Simulation summary

BaSiAt (I-4) was studied in r²SCAN, where its modulus of rigidity equals 7 GPa and its Young's modulus E equals 17 GPa.

Ba2CuTeO6 (#12) was studied in r2SCAN+U with independent particles and r2SCAN+U's gap, at long wavelengths, where its long-wavelength birefringence in the independent-particle approximation equals 0.107 and its independent-particle refractive index in the long-wavelength limit equals 2.09.

Within r²SCAN, ordered CsW3Br1.5Cl5.5 (#146) is found to have a magnetic moment per atom of 0.00 μ_B/atom.

alpha-PbO2 (Pbcn) was studied in r2SCAN+rVV10, where its formation enthalpy equals -1.03 eV/atom. Experiment gives it a formation enthalpy of -265.95 kJ/mol, or -0.9188 eV/atom (α (columbite type)).

Within HSE, LiAlSiS4 (Pnma) is found to have a theoretical bandgap of 2.89 eV.

Within the bands' velocities (r2SCAN, with PBEsol's spin-orbit correction), HfZrRu2 (Fm-3m) (spin-orbit: if heavy) is found to have a r2SCAN plasma energy including any spin-orbit correction of 4.09 eV.

Fe2RuTe3Se3 (#31) was studied in Meep, on r2SCAN+rVV10 with the gap of HSE06 (remark: a lower bound), where its extinction ratio of the wire-grid polariser at a wavelength of 365 nm equals 67.6 dB.

LaAgRu4O12 (#12) was studied in r²SCAN, where its modulus of rigidity equals 39 GPa and its Young's modulus E equals 105 GPa.

Ba2GeO3(TeO3) (#19) was studied in HSE, where its theoretical bandgap equals 3.96 eV.

ZnSc4Ge3O4 (#115) was studied in GGA-PBEsol, where its volume equals 15.3 Å3/atom.

In3AsP2 (#44) (wavelength: 670, thickness: 2000, diameter: 20, bias: 3, gap: HSE06, bands: semilocal, electron mobility: 15000) was studied in a photodiode's simulation (drift-diffusion from r2SCAN and HSE06, with an input set by hand) (remark: with an input set by hand), where its PD bandwidth equals 53.68 GHz, its QE (λ = 670 nm) equals 100 %, its product of 3 dB bandwidth and QE equals 53.68 GHz and its saturation current density J_sat equals 6028.1 A/cm².

Within r²SCAN, LiSc2HfO2N2 (#47) is found to have a theoretical bandgap of 0.00 eV.